CdSb₂F₈ (space group C2/m, No. 12), 121Sb Mössbauer resonance; r²SCAN+rVV10; δ(Sb) relative to InSb -7.02 mm/s; Sb Mössbauer quadrupole coupling constant e²qQ 14.14 mm/s; principal component of the electric field gradient at the antimony site -32.3 ×10²¹ V/m²; asymmetry parameter η of the Sb EFG tensor 0.18
HfTa₂Fe₃ (space group P4/mmm, No. 123); r2SCAN; free-carrier plasma energy without interband screening 3.89 eV; smallest eigenvalue of the unscreened plasma frequency tensor 2.92 eV; energy of the lowest plasmon mode 20.42 eV; opaque-surface solar absorptance α_sol 42 %; visible transmittance T_vis at a film thickness of 10 nm 19 %; spectral width of the indefinite-permittivity range 0.00 eV
BaU₂S₅ (space group P2₁/c, No. 14); r2SCAN; E above hull 0.0 meV per atom; cohesive energy E_c 5.51 eV/atom; ρ 6.69 g/cm³; formation energy with SOC -2.042 eV/atom
Rb₃SI (space group Pnma, No. 62); r²SCAN+rVV10; mean atoms-in-molecules (AIM) charge on Rb 0.78 e; mean atoms-in-molecules (AIM) charge on S -1.52 e; mean atoms-in-molecules (AIM) charge on I -0.83 e
ScAgGa (space group Imm2, No. 44); r2SCAN; ρλ figure of merit along the worst transport axis 25.0 ×10⁻¹⁶ Ω m²
Ti₆WZn₅ (space group Cmmm, No. 65); r2SCAN; ρλ figure of merit along the worst transport axis 46.3 ×10⁻¹⁶ Ω m²
MnSb₄S₇ (space group C2/m, No. 12); r²SCAN+rVV10; E above hull 21 meV per atom; cohesive energy E_c 3.44 eV/atom; ρ 4.49 g/cm³; formation energy with SOC -0.420 eV/atom
Li₂CuHfO₄ (space group I4̄m2, No. 119); r2SCAN; formation enthalpy -2.39 eV/atom
ordered InTe₀.₅S₂.₅ (space group P1, No. 1); HSE06; calculated band gap 2.59 eV
PmSc(BO₃)₂ (space group R3̄, No. 148); r²SCAN shifted to the HSE06 gap; ordinary refractive index at 589 nm 1.83; refractive index n_c at 589 nm 1.77
HgH2SCl2 (space group Cmc21); r²SCAN+rVV10; V/N 18.8 Å³/atom
ScRuAl (space group I4mm, No. 107); r2SCAN; reflectance at 450 nm 44 %; reflectance at 550 nm 49 %; reflectance at 633 nm 48 %; reflectance at 650 nm 48 %